formula  symmetry  method  result
DyRhSn  P-62m  r2SCAN  unscreened Drude plasma energy 3.39 eV; unscreened plasma energy (minimum over polarisation directions) 2.77 eV; position of the lowest plasmon resonance 14.81 eV; solar absorptivity of the opaque material 50 %; daylight transmission at 10 nm thickness 24 %; hyperbolic spectral bandwidth Δ(ħω) 0.00 eV
Mn3NiAl4  P4/mmm  r2SCAN  unscreened Drude plasma energy 4.16 eV; unscreened plasma energy (minimum over polarisation directions) 3.76 eV; position of the lowest plasmon resonance 17.78 eV; plasmonic figure of merit −ε′/ε″ at 633 nm 0.11; solar absorptivity of the opaque material 43 %; daylight transmission at 10 nm thickness 28 %
LaGeBi  Cmcm  r2SCAN+rVV10  unscreened Drude plasma energy 4.74 eV; unscreened plasma energy (minimum over polarisation directions) 1.70 eV; position of the lowest plasmon resonance 13.88 eV; solar absorptivity of the opaque material 42 %; daylight transmission at 10 nm thickness 31 %; hyperbolic spectral bandwidth Δ(ħω) 0.61 eV
Al<sub>3</sub>GaPt<sub>2</sub>Sc<sub>2</sub>  Cm, monoclinic  r2SCAN  unscreened Drude plasma energy 4.03 eV; unscreened plasma energy (minimum over polarisation directions) 3.02 eV; position of the lowest plasmon resonance 15.94 eV; plasmonic figure of merit −ε′/ε″ at 633 nm 0.14; solar absorptivity of the opaque material 44 %; daylight transmission at 10 nm thickness 25 %
Ga<sub>3</sub>Zn<sub>4</sub>Sr  P4/mmm, tetragonal  r2SCAN  unscreened Drude plasma energy 5.88 eV; unscreened plasma energy (minimum over polarisation directions) 4.91 eV; position of the lowest plasmon resonance 12.46 eV; plasmonic figure of merit −ε′/ε″ at 633 nm 0.02; solar absorptivity of the opaque material 35 %; daylight transmission at 10 nm thickness 24 %
Zn<sub>2</sub>Rh<sub>4</sub>Mg<sub>2</sub>B  I4/mmm, tetragonal  r2SCAN  unscreened Drude plasma energy 4.45 eV; position of the lowest plasmon resonance 16.27 eV; plasmonic figure of merit −ε′/ε″ at 633 nm 0.42; solar absorptivity of the opaque material 39 %; daylight transmission at 10 nm thickness 38 %; hyperbolic spectral bandwidth Δ(ħω) 0.00 eV
CuNb2Te4  C2/m  r2SCAN  unscreened Drude plasma energy 2.56 eV; unscreened plasma energy (minimum over polarisation directions) 2.07 eV; position of the lowest plasmon resonance 18.33 eV; solar absorptivity of the opaque material 56 %; daylight transmission at 10 nm thickness 29 %; hyperbolic spectral bandwidth Δ(ħω) 0.00 eV
LaIr2As2  P4/nmm  r2SCAN  unscreened Drude plasma energy 3.34 eV; unscreened plasma energy (minimum over polarisation directions) 2.94 eV; position of the lowest plasmon resonance 17.76 eV; solar absorptivity of the opaque material 51 %; daylight transmission at 10 nm thickness 29 %; hyperbolic spectral bandwidth Δ(ħω) 0.00 eV